DFT (r2SCAN) gives Ta2Nb3W [Cmmm] an interband ε2 (3 eV) of 20 and an interband ε2 (5 eV) of 23.

DFT (r2SCAN) gives Cu5Au6Ge [Cmmm] an interband ε2 (3 eV) of 8.2 and an interband ε2 (5 eV) of 5.8.

DFT (r2SCAN) predicts that YPt3B [P21/m] has an interband ε2 (0.5 eV) of 28, an interband ε2 (0.75 eV) of 35, an interband ε2 (1 eV) of 40, an interband ε2 (1.25 eV) of 36, an interband ε2 (1.5 eV) of 30 and an interband ε2 (2 eV) of 20.

DFT (r2SCAN) predicts that ScZnGa [P6_3mc] has an interband ε2 (0.5 eV) of 4.5, an interband ε2 (0.75 eV) of 6.4, an interband ε2 (1 eV) of 32, an interband ε2 (1.25 eV) of 25, an interband ε2 (1.5 eV) of 54 and an interband ε2 (2 eV) of 20.

DFT (r2SCAN) predicts that Ir3Ga2S2 [R-3m] has an interband ε2 (3 eV) of 10 and an interband ε2 (5 eV) of 11.

DFT (r2SCAN) gives NpCuPO [P4/nmm] an interband ε2 (0.5 eV) of 7.0, an interband ε2 (0.75 eV) of 22, an interband ε2 (1 eV) of 23, an interband ε2 (1.25 eV) of 26, an interband ε2 (1.5 eV) of 17 and an interband ε2 (2 eV) of 13.

DFT (r2SCAN) gives ScTi4Fe5 [P4/mmm] an interband ε2 (0.5 eV) of 9.2, an interband ε2 (0.75 eV) of 4.4, an interband ε2 (1 eV) of 11, an interband ε2 (1.25 eV) of 19, an interband ε2 (1.5 eV) of 23 and an interband ε2 (2 eV) of 34.

DFT (r2SCAN) gives CaAg2Ge [Cmc21] an interband ε2 (3 eV) of 12 and an interband ε2 (5 eV) of 4.4.